According to r2SCAN shifted to the HSE06 gap, GdMoO5 [P21/c] has a long-wavelength index of refraction of 2.00, an ε∞ of 3.99, a 589 nm refractive index of 2.05, a long-wavelength birefringence of 0.021, a birefringence Δn at 589 nm of 0.026 and an Abbe no. of 28. According to r2SCAN shifted to the HSE06 gap, RbGaH2 [Pnma] has a long-wavelength index of refraction of 2.17, an ε∞ of 4.73, a 589 nm refractive index of 2.83, a long-wavelength birefringence of 0.670, a birefringence Δn at 589 nm of 1.967 and a photon energy at which the direct absorption coefficient reaches 1 μm⁻¹ of 2.20 eV.